{"formula": "C3H3BrN2O3", "sg": "P2_1/m, no. 11", "case": "under biaxial strain of +1% in the (100) plane, other dimensions fixed", "xc": "rVV10", "elastic strain energy [meV per atom]": 0.302, "half-trace of the in-plane stress tensor (compression negative) [GPa]": 0.393}
{"formula": "barium titanium tin oxide (Ba2TiSnO6)", "sg": "P4/mmm, no. 123", "case": "uniaxial ε_[001] = +1.5%, ε⊥ = 0", "xc": "DFT-PBEsol", "elastic strain energy [meV per atom]": 2.407, "uniaxial stress (tension positive) [GPa]": 4.187}
{"formula": "C3H5N3O8", "sg": "Cmc21", "case": "-1.5% biaxial strain in the (001) plane", "xc": "rVV10", "elastic strain energy [meV per atom]": 0.640, "half-trace of the in-plane stress tensor (compression negative) [GPa]": -0.611}
{"formula": "Rh", "sg": "Fm-3m", "case": "+2.4% uniaxial strain along [111], other dimensions held", "xc": "MEAM (force field)", "elastic strain energy [meV per atom]": 12.30, "uniaxial stress (tension positive) [GPa]": 11.63}
{"formula": "beta-As2Te3", "sg": "R-3m, no. 166", "case": "(0001) biaxial strain, ε = +2.25%", "xc": "vdW-DF-C09", "elastic strain energy [meV per atom]": 7.404, "half-trace of the in-plane stress tensor (compression negative) [GPa]": 1.786}
{"formula": "CoPdNi4 intermetallic", "sg": "C2/m, no. 12", "case": "under uniaxial strain of -1.5% in the [100] direction", "xc": "EAM (force field)", "elastic strain energy [meV per atom]": 0.816, "uniaxial stress (tension positive) [GPa]": -1.458}
{"formula": "CoPtCu5 intermetallic", "sg": "Cm, no. 8", "case": "under biaxial strain of +2% in the (001) plane, other dimensions fixed", "xc": "EAM (force field)", "elastic strain energy [meV per atom]": 8.927, "half-trace of the in-plane stress tensor (compression negative) [GPa]": 5.582}
{"formula": "TiPtS2Se2", "sg": "P-3m1, no. 164", "case": "under biaxial strain of -2.25% in the (11-20) plane, other dimensions fixed", "xc": "rVV10", "elastic strain energy [meV per atom]": 7.473, "half-trace of the in-plane stress tensor (compression negative) [GPa]": -2.696}
{"formula": "hafnium tin selenide (HfSnSe4)", "sg": "P-3m1, no. 164", "case": "(0001) biaxial strain, ε = -1%", "xc": "DFT (LDA)", "elastic strain energy [meV per atom]": 2.304, "half-trace of the in-plane stress tensor (compression negative) [GPa]": -1.488}
{"formula": "AuAgS4", "sg": "P2/c", "case": "+2% biaxial strain in the (001) plane", "xc": "DFT-r2SCAN", "elastic strain energy [meV per atom]": 3.268, "half-trace of the in-plane stress tensor (compression negative) [GPa]": 1.286}
{"formula": "KHBr2", "sg": "I4/mcm, no. 140", "case": "+1.5% [001]/[100] shear strain", "xc": "DFT-PBEsol", "elastic strain energy [meV per atom]": 0.102, "shear stress component [GPa]": 0.082}
{"formula": "indium gallium selenide (In5Ga3Se8)", "sg": "P3m1, no. 156", "case": "uniaxial ε_[11-20] = +2%, ε⊥ = 0", "xc": "rev-vdW-DF2", "elastic strain energy [meV per atom]": 2.210, "uniaxial stress (tension positive) [GPa]": 1.292}
{"formula": "BeTe", "sg": "F-43m", "case": "-2.4% uniaxial strain along [110]", "xc": "GFN1-xTB (tight binding)", "elastic strain energy [meV per atom]": 5.996, "uniaxial stress (tension positive) [GPa]": -3.766}
{"formula": "h-BN", "sg": "P6_3/mmc, no. 194", "case": "under uniaxial strain of -3.6% in the [1-100] direction", "xc": "DFT (LDA)", "elastic strain energy [meV per atom]": 31.88, "uniaxial stress (tension positive) [GPa]": -32.62}
{"formula": "PtCu3 intermetallic", "sg": "Pm-3m, no. 221", "case": "(110) biaxial strain, ε = +2%", "xc": "EAM (force field)", "elastic strain energy [meV per atom]": 7.210, "half-trace of the in-plane stress tensor (compression negative) [GPa]": 4.693}
{"formula": "GeSiO4", "sg": "P-421m", "case": "-1.6% biaxial strain in the (100) plane", "xc": "rigid-ion Morse (force field)", "elastic strain energy [meV per atom]": 8.470, "half-trace of the in-plane stress tensor (compression negative) [GPa]": -9.711}
{"formula": "orthorhombic-I HfO2", "case": "under uniaxial strain of +1% in the [100] direction", "xc": "PET-OMAD-S (machine-learned potential)", "elastic strain energy [meV per atom]": 1.085, "uniaxial stress (tension positive) [GPa]": 3.230}
{"formula": "TiNiGe half-Heusler", "case": "under uniaxial strain of +1.6% in the [111] direction", "xc": "SevenNet-l3i5 (machine-learned potential)", "elastic strain energy [meV per atom]": 1.645, "uniaxial stress (tension positive) [GPa]": 2.245}
{"formula": "HfSn2SSe5", "sg": "P3m1", "case": "+1.5% uniaxial strain along [1-100], other dimensions held", "xc": "PET-OMat-S+D3(BJ) (machine-learned potential)", "elastic strain energy [meV per atom]": 1.957, "uniaxial stress (tension positive) [GPa]": 1.675}
{"formula": "barium strontium tungsten oxide (Ba2SrWO6)", "sg": "C2/m, no. 12", "case": "(010) biaxial strain, ε = +0.75%", "xc": "DFT-PBEsol", "elastic strain energy [meV per atom]": 0.905, "half-trace of the in-plane stress tensor (compression negative) [GPa]": 1.464}
{"formula": "CaB4O7", "sg": "Cmcm", "case": "+1.2% biaxial strain in the (001) plane", "xc": "SevenNet-0 (machine-learned potential)", "elastic strain energy [meV per atom]": 2.679, "half-trace of the in-plane stress tensor (compression negative) [GPa]": 4.080}
{"formula": "Bi2Ge3O9", "sg": "P6_3/m, no. 176", "case": "(0001) biaxial strain, ε = +0.5%", "xc": "DFT-r2SCAN", "elastic strain energy [meV per atom]": 0.120, "half-trace of the in-plane stress tensor (compression negative) [GPa]": 0.528}
{"formula": "USn intermetallic", "sg": "R-3m, no. 166", "case": "uniaxial ε_[0001] = +2.4%, ε⊥ = 0", "xc": "MACE-MPA-0 (machine-learned potential)", "elastic strain energy [meV per atom]": 9.307, "uniaxial stress (tension positive) [GPa]": 4.892}
{"formula": "MgAl2O4", "sg": "R3m", "case": "-1.2% uniaxial strain along [11-20]", "xc": "DFT-PBEsol", "elastic strain energy [meV per atom]": 1.169, "uniaxial stress (tension positive) [GPa]": -3.305}
{"formula": "BaLa2MgS5", "sg": "I4/mcm", "case": "-1% uniaxial strain along [110]", "xc": "PET-OMAD-S (machine-learned potential)", "elastic strain energy [meV per atom]": 0.470, "uniaxial stress (tension positive) [GPa]": -0.618}
{"formula": "Li10SiP2Se12", "sg": "P4_2mc, no. 105", "case": "under uniaxial strain of +1% in the [100] direction", "xc": "r2SCAN+D3(BJ)", "elastic strain energy [meV per atom]": 0.181, "uniaxial stress (tension positive) [GPa]": 0.264}
{"formula": "ThSi2-type YSi2", "case": "(001) biaxial strain, ε = +3.6%", "xc": "DFT-HSE06", "remark": "doubtful", "elastic strain energy [meV per atom]": 9.117}
{"formula": "hexagonal Li3Sb", "sg": "P63/mmc", "case": "+3.6% biaxial strain in the (0001) plane, other dimensions held", "xc": "rSCAN", "elastic strain energy [meV per atom]": 12.41, "half-trace of the in-plane stress tensor (compression negative) [GPa]": 2.686}
{"formula": "triclinic CaGe2O5", "case": "under biaxial strain of +3% in the (010) plane, other dimensions fixed", "xc": "rigid-ion Morse (force field)", "remark": "doubtful", "elastic strain energy [meV per atom]": 22.05, "half-trace of the in-plane stress tensor (compression negative) [GPa]": 9.315}
{"formula": "potassium lithium strontium phosphide (K2Li2SrP2)", "sg": "R-3m, no. 166", "case": "(0001) biaxial strain, ε = -2%", "xc": "DFT-r2SCAN", "elastic strain energy [meV per atom]": 3.016, "half-trace of the in-plane stress tensor (compression negative) [GPa]": -0.860}
{"formula": "γ-ZrH", "case": "(001) biaxial strain, ε = +0.8%", "xc": "PET-MAD-S 1.6 (machine-learned potential)", "elastic strain energy [meV per atom]": 0.684, "half-trace of the in-plane stress tensor (compression negative) [GPa]": 1.033}
{"formula": "LuGa2Al2 intermetallic", "sg": "I4/mmm, no. 139", "case": "(001) biaxial strain, ε = +1%", "xc": "DFT-r2SCAN", "remark": "doubtful", "elastic strain energy [meV per atom]": 1.562}